Relaxed structures from a DFT study of interstitial Cu at the B core of the 30° Shockley partial in BP (F-43m)

They can include metastable forms and reference structures, such as a clean host or a free molecule. Learned potentials proposed many of the starting structures, and made any amorphous part.

The host alone in the perfect supercell (288 B and 288 P atoms), relaxed in r2SCAN:
576
Lattice="16.6672 -15.714 0 16.6672 15.714 0 0 0 12.8304" pbc="T T T"
P 16.667 -13.75 0
B 18.519 -13.095 0
P 12.963 -11.131 0
P 18.519 -11.131 0
B 14.815 -10.476 0
B 20.371 -10.476 0
P 9.26 -8.512 0
P 14.815 -8.512 0
P 20.371 -8.512 0
B 11.111 -7.857 0
B 16.667 -7.857 0
B 22.223 -7.857 0
P 11.111 -5.893 0
P 16.667 -5.893 0
P 22.223 -5.893 0
B 7.408 -5.238 0
B 12.963 -5.238 0
B 18.519 -5.238 0
B 24.075 -5.238 0
P 7.408 -3.274 0
P 12.963 -3.274 0
P 18.519 -3.274 0
P 24.075 -3.274 0
P 29.631 -3.274 0
B 3.704 -2.619 0
B 9.259 -2.619 0
B 14.815 -2.619 0
B 20.371 -2.619 0
B 25.927 -2.619 0
P 3.704 -0.655 0
P 9.259 -0.655 0
P 14.815 -0.655 0
P 20.371 -0.655 0
P 25.927 -0.655 0
P 31.482 -0.655 0
B 0 0 0
B 5.556 0 0
B 11.111 0 0
B 16.667 0 0
B 22.223 0 0
B 27.779 0 0
P 5.556 1.964 0
P 11.111 1.964 0
P 16.667 1.964 0
P 22.223 1.964 0
P 27.779 1.964 0
B 7.408 2.619 0
B 12.963 2.619 0
B 18.519 2.619 0
B 24.075 2.619 0
B 29.631 2.619 0
P 7.408 4.583 0
P 12.963 4.583 0
P 18.519 4.583 0
P 24.075 4.583 0
B 9.259 5.238 0
B 14.815 5.238 0
B 20.371 5.238 0
B 25.927 5.238 0
P 9.259 7.202 0
P 14.815 7.202 0
P 20.371 7.202 0
B 11.111 7.857 0
B 16.667 7.857 0
B 22.223 7.857 0
P 11.111 9.821 0
P 16.667 9.821 0
P 22.223 9.821 0
B 12.963 10.476 0
B 18.519 10.476 0
P 18.519 12.44 0
B 14.815 13.095 0
B 15.741 -13.095 1.604
P 15.741 -11.131 1.604
P 21.297 -11.131 1.604
B 12.037 -10.476 1.604
B 17.593 -10.476 1.604
P 12.037 -8.512 1.604
P 17.593 -8.512 1.604
P 23.149 -8.512 1.604
B 8.334 -7.857 1.604
B 13.889 -7.857 1.604
B 19.445 -7.857 1.604
P 8.334 -5.893 1.604
P 13.889 -5.893 1.604
P 19.445 -5.893 1.604
P 25.001 -5.893 1.604
B 10.185 -5.238 1.604
B 15.741 -5.238 1.604
B 21.297 -5.238 1.604
B 26.853 -5.238 1.604
P 4.63 -3.274 1.604
P 10.185 -3.274 1.604
P 15.741 -3.274 1.604
P 21.297 -3.274 1.604
P 26.853 -3.274 1.604
B 6.482 -2.619 1.604
B 12.037 -2.619 1.604
B 17.593 -2.619 1.604
B 23.149 -2.619 1.604
B 28.705 -2.619 1.604
P 0.926 -0.655 1.604
P 6.482 -0.655 1.604
P 12.037 -0.655 1.604
P 17.593 -0.655 1.604
P 23.149 -0.655 1.604
P 28.705 -0.655 1.604
B 2.778 0 1.604
B 8.334 0 1.604
B 13.889 0 1.604
B 19.445 0 1.604
B 25.001 0 1.604
B 30.556 0 1.604
P 2.778 1.964 1.604
P 8.334 1.964 1.604
P 13.889 1.964 1.604
P 19.445 1.964 1.604
P 25.001 1.964 1.604
P 30.556 1.964 1.604
B 4.63 2.619 1.604
B 10.185 2.619 1.604
B 15.741 2.619 1.604
B 21.297 2.619 1.604
B 26.853 2.619 1.604
P 10.185 4.583 1.604
P 15.741 4.583 1.604
P 21.297 4.583 1.604
P 26.853 4.583 1.604
B 6.482 5.238 1.604
B 12.037 5.238 1.604
B 17.593 5.238 1.604
B 23.149 5.238 1.604
P 12.037 7.202 1.604
P 17.593 7.202 1.604
P 23.149 7.202 1.604
B 8.334 7.857 1.604
B 13.889 7.857 1.604
B 19.445 7.857 1.604
P 13.889 9.821 1.604
P 19.445 9.821 1.604
B 15.741 10.476 1.604
B 21.297 10.476 1.604
P 15.741 12.44 1.604
B 17.593 13.095 1.604
P 16.667 -13.75 3.208
B 18.519 -13.095 3.208
P 12.963 -11.131 3.208
P 18.519 -11.131 3.208
B 14.815 -10.476 3.208
B 20.371 -10.476 3.208
P 9.26 -8.512 3.208
P 14.815 -8.512 3.208
P 20.371 -8.512 3.208
B 11.111 -7.857 3.208
B 16.667 -7.857 3.208
B 22.223 -7.857 3.208
P 11.111 -5.893 3.208
P 16.667 -5.893 3.208
P 22.223 -5.893 3.208
B 7.408 -5.238 3.208
B 12.963 -5.238 3.208
B 18.519 -5.238 3.208
B 24.075 -5.238 3.208
P 7.408 -3.274 3.208
P 12.963 -3.274 3.208
P 18.519 -3.274 3.208
P 24.075 -3.274 3.208
P 29.631 -3.274 3.208
B 3.704 -2.619 3.208
B 9.259 -2.619 3.208
B 14.815 -2.619 3.208
B 20.371 -2.619 3.208
B 25.927 -2.619 3.208
P 3.704 -0.655 3.208
P 9.259 -0.655 3.208
P 14.815 -0.655 3.208
P 20.371 -0.655 3.208
P 25.927 -0.655 3.208
P 31.482 -0.655 3.208
B 0 0 3.208
B 5.556 0 3.208
B 11.111 0 3.208
B 16.667 0 3.208
B 22.223 0 3.208
B 27.779 0 3.208
P 5.556 1.964 3.208
P 11.111 1.964 3.208
P 16.667 1.964 3.208
P 22.223 1.964 3.208
P 27.779 1.964 3.208
B 7.408 2.619 3.208
B 12.963 2.619 3.208
B 18.519 2.619 3.208
B 24.075 2.619 3.208
B 29.631 2.619 3.208
P 7.408 4.583 3.208
P 12.963 4.583 3.208
P 18.519 4.583 3.208
P 24.075 4.583 3.208
B 9.259 5.238 3.208
B 14.815 5.238 3.208
B 20.371 5.238 3.208
B 25.927 5.238 3.208
P 9.259 7.202 3.208
P 14.815 7.202 3.208
P 20.371 7.202 3.208
B 11.111 7.857 3.208
B 16.667 7.857 3.208
B 22.223 7.857 3.208
P 11.111 9.821 3.208
P 16.667 9.821 3.208
P 22.223 9.821 3.208
B 12.963 10.476 3.208
B 18.519 10.476 3.208
P 18.519 12.44 3.208
B 14.815 13.095 3.208
B 15.741 -13.095 4.811
P 15.741 -11.131 4.811
P 21.297 -11.131 4.811
B 12.037 -10.476 4.811
B 17.593 -10.476 4.811
P 12.037 -8.512 4.811
P 17.593 -8.512 4.811
P 23.149 -8.512 4.811
B 8.334 -7.857 4.811
B 13.889 -7.857 4.811
B 19.445 -7.857 4.811
P 8.334 -5.893 4.811
P 13.889 -5.893 4.811
P 19.445 -5.893 4.811
P 25.001 -5.893 4.811
B 10.185 -5.238 4.811
B 15.741 -5.238 4.811
B 21.297 -5.238 4.811
B 26.853 -5.238 4.811
P 4.63 -3.274 4.811
P 10.185 -3.274 4.811
P 15.741 -3.274 4.811
P 21.297 -3.274 4.811
P 26.853 -3.274 4.811
B 6.482 -2.619 4.811
B 12.037 -2.619 4.811
B 17.593 -2.619 4.811
B 23.149 -2.619 4.811
B 28.705 -2.619 4.811
P 0.926 -0.655 4.811
P 6.482 -0.655 4.811
P 12.037 -0.655 4.811
P 17.593 -0.655 4.811
P 23.149 -0.655 4.811
P 28.705 -0.655 4.811
B 2.778 0 4.811
B 8.334 0 4.811
B 13.889 0 4.811
B 19.445 0 4.811
B 25.001 0 4.811
B 30.556 0 4.811
P 2.778 1.964 4.811
P 8.334 1.964 4.811
P 13.889 1.964 4.811
P 19.445 1.964 4.811
P 25.001 1.964 4.811
P 30.556 1.964 4.811
B 4.63 2.619 4.811
B 10.185 2.619 4.811
B 15.741 2.619 4.811
B 21.297 2.619 4.811
B 26.853 2.619 4.811
P 10.185 4.583 4.811
P 15.741 4.583 4.811
P 21.297 4.583 4.811
P 26.853 4.583 4.811
B 6.482 5.238 4.811
B 12.037 5.238 4.811
B 17.593 5.238 4.811
B 23.149 5.238 4.811
P 12.037 7.202 4.811
P 17.593 7.202 4.811
P 23.149 7.202 4.811
B 8.334 7.857 4.811
B 13.889 7.857 4.811
B 19.445 7.857 4.811
P 13.889 9.821 4.811
P 19.445 9.821 4.811
B 15.741 10.476 4.811
B 21.297 10.476 4.811
P 15.741 12.44 4.811
B 17.593 13.095 4.811
P 16.667 -13.75 6.415
B 18.519 -13.095 6.415
P 12.963 -11.131 6.415
P 18.519 -11.131 6.415
B 14.815 -10.476 6.415
B 20.371 -10.476 6.415
P 9.26 -8.512 6.415
P 14.815 -8.512 6.415
P 20.371 -8.512 6.415
B 11.111 -7.857 6.415
B 16.667 -7.857 6.415
B 22.223 -7.857 6.415
P 11.111 -5.893 6.415
P 16.667 -5.893 6.415
P 22.223 -5.893 6.415
B 7.408 -5.238 6.415
B 12.963 -5.238 6.415
B 18.519 -5.238 6.415
B 24.075 -5.238 6.415
P 7.408 -3.274 6.415
P 12.963 -3.274 6.415
P 18.519 -3.274 6.415
P 24.075 -3.274 6.415
P 29.631 -3.274 6.415
B 3.704 -2.619 6.415
B 9.259 -2.619 6.415
B 14.815 -2.619 6.415
B 20.371 -2.619 6.415
B 25.927 -2.619 6.415
P 3.704 -0.655 6.415
P 9.259 -0.655 6.415
P 14.815 -0.655 6.415
P 20.371 -0.655 6.415
P 25.927 -0.655 6.415
P 31.482 -0.655 6.415
B 0 0 6.415
B 5.556 0 6.415
B 11.111 0 6.415
B 16.667 0 6.415
B 22.223 0 6.415
B 27.779 0 6.415
P 5.556 1.964 6.415
P 11.111 1.964 6.415
P 16.667 1.964 6.415
P 22.223 1.964 6.415
P 27.779 1.964 6.415
B 7.408 2.619 6.415
B 12.963 2.619 6.415
B 18.519 2.619 6.415
B 24.075 2.619 6.415
B 29.631 2.619 6.415
P 7.408 4.583 6.415
P 12.963 4.583 6.415
P 18.519 4.583 6.415
P 24.075 4.583 6.415
B 9.259 5.238 6.415
B 14.815 5.238 6.415
B 20.371 5.238 6.415
B 25.927 5.238 6.415
P 9.259 7.202 6.415
P 14.815 7.202 6.415
P 20.371 7.202 6.415
B 11.111 7.857 6.415
B 16.667 7.857 6.415
B 22.223 7.857 6.415
P 11.111 9.821 6.415
P 16.667 9.821 6.415
P 22.223 9.821 6.415
B 12.963 10.476 6.415
B 18.519 10.476 6.415
P 18.519 12.44 6.415
B 14.815 13.095 6.415
B 15.741 -13.095 8.019
P 15.741 -11.131 8.019
P 21.297 -11.131 8.019
B 12.037 -10.476 8.019
B 17.593 -10.476 8.019
P 12.037 -8.512 8.019
P 17.593 -8.512 8.019
P 23.149 -8.512 8.019
B 8.334 -7.857 8.019
B 13.889 -7.857 8.019
B 19.445 -7.857 8.019
P 8.334 -5.893 8.019
P 13.889 -5.893 8.019
P 19.445 -5.893 8.019
P 25.001 -5.893 8.019
B 10.185 -5.238 8.019
B 15.741 -5.238 8.019
B 21.297 -5.238 8.019
B 26.853 -5.238 8.019
P 4.63 -3.274 8.019
P 10.185 -3.274 8.019
P 15.741 -3.274 8.019
P 21.297 -3.274 8.019
P 26.853 -3.274 8.019
B 6.482 -2.619 8.019
B 12.037 -2.619 8.019
B 17.593 -2.619 8.019
B 23.149 -2.619 8.019
B 28.705 -2.619 8.019
P 0.926 -0.655 8.019
P 6.482 -0.655 8.019
P 12.037 -0.655 8.019
P 17.593 -0.655 8.019
P 23.149 -0.655 8.019
P 28.705 -0.655 8.019
B 2.778 0 8.019
B 8.334 0 8.019
B 13.889 0 8.019
B 19.445 0 8.019
B 25.001 0 8.019
B 30.556 0 8.019
P 2.778 1.964 8.019
P 8.334 1.964 8.019
P 13.889 1.964 8.019
P 19.445 1.964 8.019
P 25.001 1.964 8.019
P 30.556 1.964 8.019
B 4.63 2.619 8.019
B 10.185 2.619 8.019
B 15.741 2.619 8.019
B 21.297 2.619 8.019
B 26.853 2.619 8.019
P 10.185 4.583 8.019
P 15.741 4.583 8.019
P 21.297 4.583 8.019
P 26.853 4.583 8.019
B 6.482 5.238 8.019
B 12.037 5.238 8.019
B 17.593 5.238 8.019
B 23.149 5.238 8.019
P 12.037 7.202 8.019
P 17.593 7.202 8.019
P 23.149 7.202 8.019
B 8.334 7.857 8.019
B 13.889 7.857 8.019
B 19.445 7.857 8.019
P 13.889 9.821 8.019
P 19.445 9.821 8.019
B 15.741 10.476 8.019
B 21.297 10.476 8.019
P 15.741 12.44 8.019
B 17.593 13.095 8.019
P 16.667 -13.75 9.623
B 18.519 -13.095 9.623
P 12.963 -11.131 9.623
P 18.519 -11.131 9.623
B 14.815 -10.476 9.623
B 20.371 -10.476 9.623
P 9.26 -8.512 9.623
P 14.815 -8.512 9.623
P 20.371 -8.512 9.623
B 11.111 -7.857 9.623
B 16.667 -7.857 9.623
B 22.223 -7.857 9.623
P 11.111 -5.893 9.623
P 16.667 -5.893 9.623
P 22.223 -5.893 9.623
B 7.408 -5.238 9.623
B 12.963 -5.238 9.623
B 18.519 -5.238 9.623
B 24.075 -5.238 9.623
P 7.408 -3.274 9.623
P 12.963 -3.274 9.623
P 18.519 -3.274 9.623
P 24.075 -3.274 9.623
P 29.631 -3.274 9.623
B 3.704 -2.619 9.623
B 9.259 -2.619 9.623
B 14.815 -2.619 9.623
B 20.371 -2.619 9.623
B 25.927 -2.619 9.623
P 3.704 -0.655 9.623
P 9.259 -0.655 9.623
P 14.815 -0.655 9.623
P 20.371 -0.655 9.623
P 25.927 -0.655 9.623
P 31.482 -0.655 9.623
B 0 0 9.623
B 5.556 0 9.623
B 11.111 0 9.623
B 16.667 0 9.623
B 22.223 0 9.623
B 27.779 0 9.623
P 5.556 1.964 9.623
P 11.111 1.964 9.623
P 16.667 1.964 9.623
P 22.223 1.964 9.623
P 27.779 1.964 9.623
B 7.408 2.619 9.623
B 12.963 2.619 9.623
B 18.519 2.619 9.623
B 24.075 2.619 9.623
B 29.631 2.619 9.623
P 7.408 4.583 9.623
P 12.963 4.583 9.623
P 18.519 4.583 9.623
P 24.075 4.583 9.623
B 9.259 5.238 9.623
B 14.815 5.238 9.623
B 20.371 5.238 9.623
B 25.927 5.238 9.623
P 9.259 7.202 9.623
P 14.815 7.202 9.623
P 20.371 7.202 9.623
B 11.111 7.857 9.623
B 16.667 7.857 9.623
B 22.223 7.857 9.623
P 11.111 9.821 9.623
P 16.667 9.821 9.623
P 22.223 9.821 9.623
B 12.963 10.476 9.623
B 18.519 10.476 9.623
P 18.519 12.44 9.623
B 14.815 13.095 9.623
B 15.741 -13.095 11.227
P 15.741 -11.131 11.227
P 21.297 -11.131 11.227
B 12.037 -10.476 11.227
B 17.593 -10.476 11.227
P 12.037 -8.512 11.227
P 17.593 -8.512 11.227
P 23.149 -8.512 11.227
B 8.334 -7.857 11.227
B 13.889 -7.857 11.227
B 19.445 -7.857 11.227
P 8.334 -5.893 11.227
P 13.889 -5.893 11.227
P 19.445 -5.893 11.227
P 25.001 -5.893 11.227
B 10.185 -5.238 11.227
B 15.741 -5.238 11.227
B 21.297 -5.238 11.227
B 26.853 -5.238 11.227
P 4.63 -3.274 11.227
P 10.185 -3.274 11.227
P 15.741 -3.274 11.227
P 21.297 -3.274 11.227
P 26.853 -3.274 11.227
B 6.482 -2.619 11.227
B 12.037 -2.619 11.227
B 17.593 -2.619 11.227
B 23.149 -2.619 11.227
B 28.705 -2.619 11.227
P 0.926 -0.655 11.227
P 6.482 -0.655 11.227
P 12.037 -0.655 11.227
P 17.593 -0.655 11.227
P 23.149 -0.655 11.227
P 28.705 -0.655 11.227
B 2.778 0 11.227
B 8.334 0 11.227
B 13.889 0 11.227
B 19.445 0 11.227
B 25.001 0 11.227
B 30.556 0 11.227
P 2.778 1.964 11.227
P 8.334 1.964 11.227
P 13.889 1.964 11.227
P 19.445 1.964 11.227
P 25.001 1.964 11.227
P 30.556 1.964 11.227
B 4.63 2.619 11.227
B 10.185 2.619 11.227
B 15.741 2.619 11.227
B 21.297 2.619 11.227
B 26.853 2.619 11.227
P 10.185 4.583 11.227
P 15.741 4.583 11.227
P 21.297 4.583 11.227
P 26.853 4.583 11.227
B 6.482 5.238 11.227
B 12.037 5.238 11.227
B 17.593 5.238 11.227
B 23.149 5.238 11.227
P 12.037 7.202 11.227
P 17.593 7.202 11.227
P 23.149 7.202 11.227
B 8.334 7.857 11.227
B 13.889 7.857 11.227
B 19.445 7.857 11.227
P 13.889 9.821 11.227
P 19.445 9.821 11.227
B 15.741 10.476 11.227
B 21.297 10.476 11.227
P 15.741 12.44 11.227
B 17.593 13.095 11.227
